Simulation summary

r2SCAN on HSE06 geometries gives the gallium-carbon pair (GaSi–CSi) in alpha-quartz silica (P3_221, no. 154) (charge 0, spin 1/2, about C1 symmetry, nucleus: O with 2 Si at 1.60 to 1.62 Å, 2.58 Å from the atom with the most spin) a quadrupole coupling eQVzz/h of ¹⁷O of -4.89 MHz and a net spin on the atom (in its Voronoi cell) of 0.060 electrons.
DD-PBE0 on HSE06 geometries predicts that nickel replacing hafnium (NiHf) in baddeleyite-type hafnium oxide (charge -2, spin 1, about C1 symmetry, nucleus: O with 2 Hf at 1.99 to 2.01 Å and 1 Ni at 2.05 Å, 2.05 Å from the atom with the most spin) (remark: the sign means little, as η is near 1) has a quadrupole coupling eQVzz/h of ¹⁷O of -0.87 MHz.